Computed values

amorphous indium gallium zinc oxide (In:Ga:Zn = 1:1:2 in atomic ratio) with interstitial hydrogen, Fermi level at the conduction band minimum, against ½H2 by hybrid DFT (HSE06) (remark: a learned potential made the glass; the activation energy is too high, to judge by measurements) => sample-to-sample σ of the lowest-site formation energy plus long-range migration barrier, q = +1 0.10 eV
oxygen vacancy (V_O) in amorphous indium gallium zinc oxide with In:Ga:Zn = 3:1:1, Fermi level at the conduction band minimum, against ½O2 by hybrid DFT (HSE06) (remark: a learned potential made the glass; not checked against measurements) => sample-to-sample σ of the lowest-site formation energy plus long-range migration barrier, q = +2 0.31 eV
hydrogen interstitial defect in a-In-Sn-O, In/Sn = 5/1, Fermi level at the conduction band minimum, against ½H2 by HISS (remark: a learned potential made the glass; the activation energy is too high, to judge by measurements on In-Ga-Zn oxides) => sample-to-sample σ of the lowest-site formation energy plus long-range migration barrier, q = +1 0.11 eV